Simulation summary

- m-HfO2(010) between W(110) electrodes, W atom (bonded to 1 O at 2.31 Å and 8 W at 2.67 to 3.33 Å; 2.7 Å from the defect's centre; 0.3 Å outside the electrode's outer plane) at Si on Hf's site (2.8 Å into the monoclinic HfO2(010) from the electrode's outer plane) in a stack: PBEsol ΔSCF on r²SCAN geometries (remark: atoms' shifts narrowly missed their lab check; one small model of the interface; includes a wider rearrangement of the stack; atoms move off their sites) Fermi-level-referenced W 4f7/2 binding energy (calibrated with one measured line) 31.27 eV, W 4f XPS peak shift on the binding-energy scale, measured from the mean position inside the defect-free electrode 0.18 eV, ΔE_init(W 4f) relative to the mean binding energy inside the electrode of the defect-free cell 0.37 eV, screening term of ΔBE(W 4f) vs. avg. BE inside the electrode without the defect -0.19 eV
- reaction Mo(CH2CHCH2)Cp(CO)2* → MoCp(CO)2* + CH2CHCH2* on Mo(321) precovered with 10.8 H per nm², 1.67 nm² cell: harmonic transition-state theory on rev-vdW-DF2 (remark: this method missed its lab check on clean surfaces' barriers; an adsorbate's ring lies on the surface, and has nearly left its metal; may be too fast, as any rise to the separated fragments isn't counted) log10(k1/s⁻¹), forward step, T = 200 °C 5.6, log10(k1/s⁻¹), forward step, T = 300 °C 7.1, log10(k1/s⁻¹), forward step, T = 400 °C 8.1
- tetragonal (P42/nmc) Hf0.5Zr0.5O2 with Al on 12.5% of the cation sites and W on 6.25% of the cation sites, stress-free, one quasi-random Hf13Zr13Al4W2O64 cell: HSE06 on r²SCAN+rVV10 geometries (remark: not checked against measurements; the tetragonal cell is distorted, and is tetragonal only on average) theoretical band gap (counting any defect levels) 4.32 eV
- conversion of adsorbed BH3 and adsorbed fluorine into adsorbed BH2 and adsorbed HF on Pt(111): harmonic transition-state theory on rev-vdW-DF2 (remark: this method missed its lab check on barriers; only an estimate, as no saddle converged) common logarithm of the rate constant of the back reaction in s⁻¹ per site, at 300 °C and unit coverages 5.4